Simulation summary

With PBE+D3(BJ), we obtain for Ru2Br3I3 [#38] (+1.6% biaxial strain in the (100) plane) a longest Br bond length in the first coordination shell of 2.547 Å and a strain along the (100) plane normal of -0.366 %.

With PBEsol, we obtain for CsPbBr3 [#38] a longest Br bond length in the first coordination shell of 2.977 Å.

Calculations on Ni3Sb2PBr [#5] (+2.25% uniaxial strain along [100]) with PBEsol yield a longest Br bond length in the first coordination shell of 2.417 Å.

Calculations on In2PBr [#31] (-1.5% uniaxial strain along [100]) with PBE+D3(BJ) yield a longest Br bond length in the first coordination shell of 2.751 Å and a ⟨ε⊥⟩ of 0.431 %.

With PBEsol, we obtain for YTlBr4 [Cmmm] (+0.75% uniaxial strain along [001]) a longest Br bond length in the first coordination shell of 2.830 Å and a ⟨ε⊥⟩ of -0.242 %.

With PBE+D3(BJ), we obtain for VBrCl [#8] (-0.5% uniaxial strain along [100]) a longest Br bond length in the first coordination shell of 2.592 Å and a ⟨ε⊥⟩ of 0.107 %.

Calculations on CsCaI2Br [Pmmm] (+1% biaxial strain in the (001) plane) with PBEsol yield a longest Br bond length in the first coordination shell of 2.802 Å and a strain along the (001) plane normal of -0.607 %.

Calculations on Cs2SnBr3I3 [Fmm2] with PBE yield a longest Br bond length in the first coordination shell of 2.677 Å.

With PBE, we obtain for CuIn2Se3Br [P1] a longest Br bond length in the first coordination shell of 2.754 Å.

With PBE, we obtain for CsGeI2Br [#47] (+1% uniaxial strain along [100]) a longest Br bond length in the first coordination shell of 2.762 Å and a ⟨ε⊥⟩ of -0.170 %.

With LDA, we obtain for Ru2PS2Br [P21] (+2.25% biaxial strain in the (001) plane) a longest Br bond length in the first coordination shell of 2.712 Å and a strain along the (001) plane normal of -0.946 %.

Calculations on Br2Cl3F3 [Cm] (+0.75% biaxial strain in the (001) plane) with PBE+D3(BJ) yield a longest Br bond length in the first coordination shell of 2.579 Å and a strain along the (001) plane normal of -0.514 %.